Calculated properties

| crystal | space group | case | functional | remark | result | expt. |
|---|---|---|---|---|---|---|
| Sr3SeS2 | P-3m1 | - | HSE | - | lattice constant a 4.321 Å; lattice constant c 10.60 Å; density 3.934 g/cm³; mean distance to the nearest neighbour 3.045 Å; mean distance from S to its 6 nearest neighbours 3.034 Å | - |
| Zr3AgZn2 | P4/mmm, no. 123 | neutral missing Zn atom, 24-atom simulation cell | r²SCAN | - | mean outward shift of the defect site's first shell of neighbours -0.069 Å; largest shift of a host atom 0.086 Å | - |
| IrBiS | Pca21 | - | r²SCAN | - | lattice constant a 6.198 Å; lattice constant b 6.178 Å; lattice constant c 6.202 Å; density 12.12 g/cm³; mean distance to the nearest neighbour 2.488 Å; shortest distance between two atoms 2.421 Å | IrBiS (pyrite type, P213): density = 12.41 g/cm³ (298 K, ordered, X-ray density) |
| Ti2ZrMoC4 | R3m, no. 160 | (11-20) slab, film thickness 6.2 Å | HSE | - | density of states within about 0.2 eV of the Fermi level 0.263 states/eV per atom | - |
| TaNi3 | P63/mmc, no. 194 | (0001) slab, film thickness 8.5 Å | r2SCAN+rVV10 | - | work function 5.05 eV | - |
| Fr5HF4 | I4/m, no. 87 | (001) slab, film thickness 6.1 Å | r2SCAN+D4 | - | theoretical smallest direct gap 2.953 eV | - |
| Pt4Cu3 | I4/mmm, no. 139 | Ni atom occupying a Pt lattice site (site 1 of 2), substitution level 1/20 | HSE | - | density of states within about 0.4 eV of the Fermi level 0.577 states/eV per atom | - |
| UTcC2 | Pnma, no. 62 | (001) slab, film thickness 11.0 Å | optPBE-vdW | - | density of states within about 0.2 eV of the Fermi level 1.503 states/eV per atom | - |
| Cd4Zn3Se2Te5 | R3m, no. 160 | neutral missing Zn atom (site 1 of 3), 42 atoms per supercell, pure elements as reference | r²SCAN | - | formation energy 2.66 eV | - |
| RbErO2 | R-3m, no. 166 | (11-20) slab, film thickness 6.9 Å | GGA-PBEsol | - | electron affinity 2.28 eV | - |
| MnV5B8 | C2, no. 5 | - | GGA-PBEsol | - | volume 8.2 Å³ per atom | - |
| Co5Ni4Cu2Ag | Cm, no. 8 | - | MACE-MPA-0 (machine-learned potential) | - | volume 11.7 Å³ per atom | - |
| YNpSb2 | P4/mmm | - | MS1 | - | volume 29.5 Å³ per atom | - |
| Zr2NbSnS6Te2 | Cm | - | MVS | - | density of states within about 0.4 eV of the Fermi level 0.250 states/eV per atom | - |
| Y2Ni4AlSi3 | C222 | Ge substituting for Si (4-fold site), 1 in 9 | GGA-PBEsol | - | density of states within about 0.4 eV of the Fermi level 0.593 states/eV per atom | - |
| YO2 | C2/m | (010) surface, 5.6 Å film | GGA-PBEsol | - | ionization energy 3.77 eV | - |
| CdGeAs2 | Cm | - | GGA-PBEsol | - | volume 25.6 Å³ per atom | - |
| AgCrO3F | C2/m, no. 12 | - | r2SCAN+D3(BJ) | - | formation energy -1.55 eV per atom | - |
| Cu2HgSiS4 | Pmn21 | In substituting for Hg, 1 in 4 | HSE | doubtful: it includes the strain energy of another functional's geometry | substitution energy 0.33 eV | - |
| NiAu | P4/nmm | (001) surface, 6.9 Å film | PBEsol+SOC | - | theoretical band gap 0.00 eV | - |
| B-Ta2O5 | C2/c | Te substituting for Ta, 1 in 8 | HSE | - | theoretical widest gap near the Fermi level 2.289 eV; theoretical gap between filled and empty levels 0.000 eV | undoped Ta2O5 (phase not stated): band gap = 4.1 eV (approximate value) |
| ordered In0.6Ga0.4P | Imm2, no. 44 | (100) slab, film thickness 8.0 Å | r²SCAN | - | surface energy 0.75 J/m² | - |
| ordered In0.8Ga0.2P0.6Sb0.4 | Imm2, no. 44 | - | HSE | - | lattice constant a 4.282 Å; lattice constant b 4.301 Å; lattice constant c 30.42 Å; density 5.130 g/cm³; mean distance to the nearest neighbour 2.603 Å; mean distance from Ga to its 4 nearest neighbours 2.559 Å | - |
| HgGeSe | Pmn21, no. 31 | - | PET-OMat-S (machine-learned potential) | doubtful: it relaxed to a cell whose proportions differ from the given one's by over 8% | lowest optical phonon at the zone centre (negative if imaginary) 17.41 cm⁻¹ | - |